the gas-phase reaction MoH2Cp2 + SiF(OH)(OSiH3)2 → MoH(OSiF(OSiH3)2)Cp2 + H2, second reactant: a molecular model of a silanol beside a fluoride; surface modeled: silica / ωB97M-V//ωB97X-D3(BJ) / ratio of the Eckart tunneling-corrected to the uncorrected rate constant for the highest TS at 100 °C: 1.3 / ratio of the Eckart tunneling-corrected to the uncorrected rate constant for the highest TS at 200 °C: 1.1 / ratio of the Eckart tunneling-corrected to the uncorrected rate constant for the highest TS at 300 °C: 1.1 / ratio of the Eckart tunneling-corrected to the uncorrected rate constant for the highest TS at 400 °C: 1.1
reaction of HCl with Al(OH)2(H2O)–PH2 (model compound for AlP) that cleaves the Al–P linkage in aqueous solution, 3 extra explicit H2O, [preassociated etchant] = 1 M, via initial coordination of the entering group to the metal / ωB97M-V/SMD//B3LYP-D4 (remark: this method missed its lab check; the metal has fewer neighbors than in many solids, so may react far more easily than its film; the metal may hold too few waters; ωB97M-V's barriers on metals are below measured ones) / gas-phase electronic term ΔE‡_gas of the Gibbs energy of activation at 25 °C: 41.9 kJ mol⁻¹ / solvation part of ΔG_act (continuum model, T = 25 °C): 1.2 kJ mol⁻¹ / vibrational zero-point term in the activation Gibbs energy at T = 25 °C: -6.7 kJ mol⁻¹ / thermal enthalpy contribution to ΔG‡ at 25 °C: -4.7 kJ mol⁻¹ / −TΔS‡ at 25 °C: 13.0 kJ mol⁻¹
first transition state in the aqueous cleavage of the Si-H bond of Si-H at a corner of a ten-atom cage cut from silicon and capped with H, as on a (111) face (a cluster model of silicon) by water (helped by H3PO4), 3 further explicit waters, etchant at 1 mol/L, associative path; at this point: Si-O forms and H transfer / ωB97M-V/SMD//B3LYP-D4 / Wiberg bond index of the Si–H bond to the leaving group: 0.64 / central Si atomic charge (IAO): 0.47 e / leaving-hydrogen IAO charge: -0.28 e / forming-bond Si–O Wiberg index: 0.50
reaction Ir(C2H4)2(Cp)* → Ir(C2H4)2* + (Cp)* on Ir(111) precovered with 5.6 CO per nm², supercell area of 1.61 nm² / r2SCAN+rVV10//rev-vdW-DF2 (remark: the same calculation in rev-vdW-DF2 missed its lab check on clean surfaces' barriers; the clean surface's value is doubtful; DFT didn't follow the whole path) / transition-state energy relative to that on the clean surface, both referenced to the gas phase: 0.13 eV
heavily doped SiGe (F-43m) with 3.12% substitution of Si by Zn ([Zn] = 7.3×10²⁰ cm⁻³), ordered alloy supercell, periodic charge-neutral doping, pristine r2SCAN lattice constants, SOC not included / TASK on r2SCAN geometries (remark: the same calculation in HSE06 missed its lab check) / optical effective mass of the undoped host at the same hole concentration in the rigid-band approximation: 0.321 m₀ / unscreened plasma energy of the undoped host in the rigid-band approximation at the same hole concentration: 2.51 eV
bare Pt(111) surface, reaction MoOCl4 → MoOCl3* + Cl* (dissociative adsorption), 1.07 nm² supercell / r2SCAN+rVV10 (remark: its electronic state is in doubt; the path was followed in a higher electronic state; the saddle covers only a later part of the step) / zero-point-energy correction to the energy barrier from the initial state of the path: -0.01 eV
threefold-coordinated Ge atom with three O neighbors and a dangling bond in the vicinity of the nitrided-GeO2/Ge(001) interface, 5.1 Å into the amorphous GeO2 from interface 1, total charge 0, reaction: Ge• + H2O → Ge-OH + H / DFT-HSE06 (remark: one path at one site in one model; the released atom ends up bonded, not free; an end point may not be fully relaxed; more than one step, with one saddle converged; not checked against measurements) / forward activation energy: 1.69 eV
bare monoclinic-phase HfO2 (-111) substrate, Cl atom (bonded to Mo, and to Hf of the surface; Cl-Mo 2.60 Å, Cl-surface Hf 2.65 Å) of intact adsorbed MoOCl4, adsorption density 0.76 nm⁻² / PBEsol ΔSCF on r2SCAN+rVV10 geometries (remark: not checked against measurements) / chemical shift ΔEb of the chlorine 2p3/2 binding energy relative to chlorine bonded to molybdenum in MoOCl4 vapour: -2.02 eV
Mg-Ta codoped zincblende GaN with 8.33% and 4.17% of the cations replaced, respectively, cell and ions relaxed to zero stress, single Ga42Mg4Ta2N48 SQS cell / HSE06 on r2SCAN+rVV10 geometries (remark: not checked against measurements) / ΔEv relative to wurtzite (anion alignment): 0.37 eV / E_CBM − E_CBM(wurtzite), aligned at the anions: -0.26 eV
an extra Ga atom in densified amorphous SiO2, charge +1, Fermi level at mid-gap, mean over cells' lowest sites / r2SCAN+rVV10 on r2SCAN geometries (remark: not checked against measurements; the glass is a bond-switching model) / solution energy relative to bulk Ga: 0.88 eV / solution energy relative to an isolated Ga atom: -2.15 eV
Zn_6 on Ru(0001)-(2×2)-O (0.25 ML, hcp sites), most stable structure located, not reacted with the substrate / DFT-PBEsol (remark: the same calculation in r2SCAN+rVV10 missed its lab check; a larger cell may hold a lower, longer shape; rests on an intact structure that is metastable against reacting with the surface) / Eb/n relative to isolated adatoms (positive = attractive): 0.24 eV / binding energy of one atom to the rest of the adsorbed cluster, relative to an isolated adatom (positive if bound): 0.35 eV / excess energy per atom relative to the bulk metal: -0.08 eV / Eb = (E_slab + n E_atom − E_cluster/slab)/n: 1.66 eV / binding energy relative to separate adsorbed clusters of 4 and 2 atoms (positive if bound): 0.40 eV / binding energy relative to separate adsorbed clusters of 3 and 3 atoms (positive if bound): 0.61 eV
dangling bond on an As atom bonded to three Ga, near the HfO2–GaAs(110) interface, 1.2 Å into the GaAs from interface 2, the lower (110) face of GaAs against HfO2, total charge 0, reaction: As-H → bare As + H in a nearby bond / DFT-r2SCAN (remark: one path at one site in one model; the bonds that change differ from those named; not checked against measurements) / forward activation energy: 1.37 eV / ETS − EFS: 1.38 eV / reaction energy: -0.01 eV
α-cristobalite SiO2(101) with 4.9 single silanols per nm², band of the Si-O stretch of OH bonded to Hf and Si (one mode per cell) at the reacting site after the step Hf-O-H* + Hf(NMe2)4 → Hf-O-Hf(NMe2)3* + HNMe2 (earlier: HfCl4 binds at O-H and loses Cl as HCl, then H2O replaces the grafted group's Cl with OH, releasing HCl (three times)), 1.6 nm² cell / rev-vdW-DF2 (remark: not checked against measurements; the product may have lower forms) / integrated IR absorption intensity per cell, polarised along the surface normal: 17 km/mol
W in #223, vacancy-mediated migration of Pt, substituting for W, as a complex with a vacant W site / RPBE on r2SCAN geometries (remark: not checked against measurements) / barrier to long-range 3D migration: 3.39 eV / peak energy of the highest impurity–vacancy exchange step, measured from the most strongly bound impurity–vacancy pair: 2.77 eV / Eb(solute–vacancy), with Eb > 0 for attraction: 0.41 eV
fluorite CaF2, substitutional Re impurity at the Ca site / r2SCAN with HSE06 band edges (remark: spin-orbit coupling matters here, and is left out; less sure for a partly filled d or f shell; an unsure finite-size correction; the carriers may be the host's own; a charge may not be stable; the host's gap may be too narrow) / transition level (+4/+3) above Ev: 0.90 eV / transition level (+4/+3) below Ec: 8.55 eV
reaction of HF with Ti(OH)2F–OTi(OH)3 (model compound for TiO2) that cleaves the Ti–O linkage in aqueous solution, 3 added explicit waters, c(etchant) = 1 mol/L, via initial addition of the new group to the metal / PBE0-D3(BJ)/SMD//B3LYP-D4 (remark: this method missed its lab check; the metal has fewer neighbors than in many solids, so may react far more easily than its film; the metal may hold too few waters; ωB97M-V's barriers on metals are below measured ones; forms with a further bridge, which can be much lower, were left out) / largest free energy barrier at 25 °C measured from the reactants or any preceding minimum: 50.2 kJ mol⁻¹ / base-10 logarithm of the per-bond Eyring rate in s⁻¹ at 25 °C and an etchant concentration of 1 mol L⁻¹: 4.0
one sulfur atom introduced into the amorphous WN structure, one simulation box, in the deepest energy well, surrounded by W at 2.33, 2.39, 2.46 and 2.68 Å / DFT-r2SCAN (remark: a most stable site has a host atom moved to another place, and a lower one may have been missed; a learned potential made the glass) / vibration frequency of the softest of the three sulfur modes in a static host: 278 cm-1 / S vibrational frequency (host atoms fixed, middle of three modes): 356 cm-1 / vibration frequency of the stiffest of the three sulfur modes in a static host: 394 cm-1
amorphous In-Zn-O with In:Zn = 5:1, In atom (neighbours O at 2.05, 2.13, 2.15, 2.20, 2.30 and 2.34 Å; nearest metal In at 3.06 Å), quenched, defect-free, sample ID 5 / LAK ΔSCF on r2SCAN geometries (remark: not checked against measurements; a learned potential made the glass) / In 3d BE shift vs. mean In BE of the defect-free film: 0.03 eV
amorphous In-Ga-Zn-O (In:Ga:Zn = 3:2:1), O atom (bonded to 1 In, 2 Ga and 1 Zn; 2.51 Å from the defect) at an O vacancy holding one H (charge +1; as H on metal; the missing O was bonded to 2 In, 1 Ga and 1 Zn; nearest metals Ga at 1.8 Å, Zn at 2.1 Å, In at 2.2 Å, In at 2.5 Å and In at 3.4 Å) / DFT-r2SCAN (remark: such values missed their lab check; a learned potential made the glass; the sign means little, as η is near 1) / C_Q(¹⁷O): 1.77 MHz / η (EFG): 0.97
alpha-Al2O3 in R-3c, C on Al's site next to Ca on Al's site, charge +1, spin 1/2, about C1 symmetry, nucleus: O with 4 Al at 1.87 to 2.04 Å, 2.74 Å from the atom with the most spin / DD-PBE0 on HSE06 geometries (remark: a lower, rearranged state exists) / ¹⁷O A_iso: -6.26 MHz / axial component of the ¹⁷O hyperfine tensor, (A∥ − A_iso)/2: -5.01 MHz / eQV_zz/h at the ¹⁷O nucleus: 1.66 MHz / Voronoi spin population of the atom: 0.026 electrons
gaseous SiCl3(StBu), name: (tert-butanethiolato)trichlorosilane / binary-encounter-Bethe (BEB) theory on G0W0 levels//ωB97X-D3(BJ) (remark: not checked against measurements) / Maxwellian-averaged ionization rate coefficient at an electron temperature of 2 eV: 5.4e-16 m³/s / Maxwellian-averaged ionization rate coefficient at an electron temperature of 3 eV: 5e-15 m³/s / Maxwellian-averaged ionization rate coefficient at an electron temperature of 5 eV: 3.6e-14 m³/s / Maxwellian-averaged ionization rate coefficient at an electron temperature of 10 eV: 1.9e-13 m³/s
aluminum nitride AlN, O at an interstitial site, spin magnetic moments of 0 and 1 μB in charge states 0 and -1, respectively / DFT-HSE06 (remark: one charge is never the lowest (negative U); such values missed their lab check) / Franck–Condon shift dFC in charge state 0, from the geometry of charge state -1: 2.76 eV
molybdenum phosphide MoP in #187, vacancy-mediated migration of Rh, substituting for Mo, as a complex with a vacant Mo site / DFT-r2SCAN / Bader atomic charge of rhodium in the transition-state configuration: -0.07 e / magnetic moment of Rh at the transition state: 0.01 μB / relaxation volume at the saddle point: 3.9 Å3 / shortest Rh-P interatomic distance at the saddle point: 2.44 Å / shortest Rh-Mo interatomic distance at the saddle point: 3.17 Å
substitutional Ta on Al sites at the NiAl(110)/O-terminated α-quartz SiO2(0001) coincidence interface, one solute per 1.74 nm² of interface, lattice-matched at 15:8 surface cells with a 30° twist, mismatch strain of 2.9% and 0.8% taken up by SiO2 / DFT-PBEsol (remark: the same calculation in r2SCAN missed its lab check; an idealized interface, with no sites tried inside the SiO2; the partner has distorted; the fracture surfaces are metastable; the conductor would break within itself first; the bare oxygen-rich face may have a lower form) / Rice-Wang change in cleavage work per impurity atom (negative when embrittling), impurity left on the NiAl side of the cleaved interface: 0.62 eV